Computed values

zinc-blende GeSi [F-43m], Zn on Si's site, ordered model, charge -2 / HSE06 (partly with r²SCAN force constants) + T-matrix (remark: not checked against measurements; the real, disordered material conducts heat much less well) / lowest phonon resonance frequency (sharp or broad resonance) in the scattering phase shifts: 2.4 THz
Ta4N3 [I4/mmm, No. 139], substitutional hafnium on the tantalum site (Hf_Ta), ordered-vacancy NaCl-type structure, most stable of the symmetry-inequivalent sites / r2SCAN (remark: not checked against measurements; the ideal crystal is unstable in this method) / solution energy of Hf relative to bulk Hf and bulk Ta: -1.26 eV
ZB GaAs, substitutional manganese on the gallium site (Mn_Ga), charge 0, spin 2, about C3v symmetry, nucleus: Ga with 4 As at 2.43 to 2.46 Å, 4.04 Å from the atom with the most spin, mean of 6 alike / HSE06 (remark: the isotropic part lacks core polarization) / gallium-69 contact hyperfine constant: 18.0 MHz / b(⁶⁹Ga) (axial hf term, A∥ = a + 2b): 0.76 MHz
gaseous Cu(nacnac)(NH3), name: ammine(N,N'-dimethyl-2,4-pentanediiminato)copper / G0W0@ωB97X-D3(BJ)//ωB97X-D3(BJ) (remark: not checked against measurements) / binding energy of occupied level 13, counted from the highest, with levels of like energy grouped: 13.3 eV / binding energy of occupied level 14, counted from the highest, with levels of like energy grouped: 13.4 eV / binding energy of occupied level 15, counted from the highest, with levels of like energy grouped: 13.8 eV / binding energy of occupied level 16, counted from the highest, with levels of like energy grouped: 14.0 eV / binding energy of occupied level 17, counted from the highest, with levels of like energy grouped: 14.7 eV / binding energy of occupied level 18, counted from the highest, with levels of like energy grouped: 15.0 eV
a-In–Ga–Zn–O with cation ratio In:Ga:Zn = 1:4:1, O atom (bonded to 1 In and 2 Ga; 3.73 Å from the defect) at interstitial H (charge +1; as a hydroxyl; nearest metals Ga at 2.4 Å, Zn at 2.5 Å, In at 2.6 Å, In at 2.8 Å and Zn at 3.4 Å) / r2SCAN (remark: not checked against measurements; a learned potential made the glass; without the cell's charged background, about 0.2 eV higher per unit of positive charge; with the core hole its sign may differ) / initial-state oxygen 1s core-electron binding energy minus its mean value in the film without defects: 0.26 eV / initial-state contribution to the O 1s binding energy shift, referenced to the same atom with no defect present: 0.14 eV
surface-bound Al(CH3CH(CH2)CH3)F2 on NiAl (100), Al-terminated / optB88-vdW//rev-vdW-DF2 (remark: the same calculation in rev-vdW-DF2 missed its lab check on binding energies) / ΔG_ads (harmonic approximation, 200 °C, 10 Pa): -1.36 eV / ΔG_ads (harmonic approximation, 300 °C, 10 Pa): -1.07 eV / ΔG_ads (harmonic approximation, 400 °C, 10 Pa): -0.79 eV
a-InGaZnO4 with 6.9 surface OH sites per nm², band of the bend of NH bonded to C and Si (the lower in wavenumber of 2 such; one mode per cell) at the reacting site before the step O-SiH2(NHtBu)* + H2O → O-SiH2(OH)* + tBuNH2 (earlier: SiH2(NHtBu)2 binds at O-H and loses NHtBu as tBuNH2), in-plane cell area of 1.2 nm² / r²SCAN+rVV10 (remark: not checked against measurements; one small patch, and a learned potential made the glass) / surface-normal component of the infrared intensity per cell: 0.0 km/mol
TiAlN2 [I4_1/amd, No. 141], osmium interstitial (Os_i), ordered phase of the alloy / optB86b-vdW on r²SCAN geometries (remark: not checked against measurements) / Os defect formation energy (reference: elemental bulk Os): 10.18 eV
H interstitial near where HfO2 meets the (0001) face of GaN, depth 4.6 Å in amorphous HfO2 from interface 2 (N-polar (000-1) GaN/a-HfO2), q = +1: bonded to 1 O, q = -1: bonded to 3 Hf / TASK (remark: one site in one model; one charge is only metastable; the H stays a proton, with its electrons on the stack's own atoms; the same calculation in HSE06 missed its lab check) / trap energy ET − EV for the +1/0 transition, with respect to the GaN valence band: 3.88 eV
layered hexagonal ZnO with its layers held flat and Se on 4.17% of the anion sites, σ = 0, Zn48O46Se2 supercell / PBEsol (remark: not checked against measurements) / E − Ewz: 153.0 meV per formula unit
pristine RuAl(110), ordered monolayer of the phosphonic acid C6H7O3P (R-PO(OH)2 → RPO3H* + ½ H2, R = phenyl), 2-molecule cell, 3.99 molecules/nm² / rev-vdW-DF2 (remark: this kind of calculation missed its lab check; r2SCAN+rVV10's magnetism here may be an artefact; such changes were mostly too negative) / change in work function after coating (Δφ): -1.70 eV
the gas-phase ligand exchange Ti(CH3)Cl3 + BCl3 → TiCl4 + BCl2CH3 / ωB97M-V//ωB97X-D3(BJ) (remark: not checked against measurements) / ΔH‡(298 K) relative to separated reactants on the singlet surface: 76.2 kJ/mol